{"compound": "AsScTe", "space_group": "#129", "method": "MACE-MPA-0 (machine-learned potential)", "lowest optical phonon at the zone centre (negative if imaginary) [cm⁻¹]": -27.28}
{"compound": "InGa2N2As", "space_group": "P3m1", "system": "+2.4% biaxial strain in the (10-10) plane", "method": "r2SCAN meta-GGA", "lowest optical phonon at the zone centre (negative if imaginary) [cm⁻¹]": 62.78}
{"compound": "Mn3Si", "space_group": "#223", "method": "r2SCAN meta-GGA", "remark": "doubtful: the run may have ended in a false, metastable or unconverged electronic or spin state", "lowest optical phonon at the zone centre (negative if imaginary) [cm⁻¹]": 46.84}
{"compound": "Cr3Si", "space_group": "Fm-3m", "system": "+1.6% uniaxial strain along [001], other dimensions held", "method": "SevenNet-0 (machine-learned potential)", "lowest optical phonon at the zone centre (negative if imaginary) [cm⁻¹]": -44.11}
{"compound": "HfZr3O", "space_group": "Pm-3m", "method": "DFT (PBEsol)", "lowest optical phonon at the zone centre (negative if imaginary) [cm⁻¹]": 140.2, "electron-phonon coupling constant λ": 0.410, "electrons' mean free path at 300 K [nm]": 5.546}
{"compound": "Na2NiZnO4", "space_group": "P2/m", "system": "+1.2% uniaxial strain along [100]", "method": "HSE06 hybrid DFT", "lowest optical phonon at the zone centre (negative if imaginary) [cm⁻¹]": 114.8}
{"compound": "WPtHg", "space_group": "P4/nmm", "method": "MACE-MPA-0 (machine-learned potential)", "lowest optical phonon at the zone centre (negative if imaginary) [cm⁻¹]": 13.18}
{"compound": "ordered Si0.1Ge0.9", "space_group": "#119", "system": "uniaxial strain ∥ [110]: -0.8%", "method": "DFT-LDA", "lowest optical phonon at the zone centre (negative if imaginary) [cm⁻¹]": 64.87}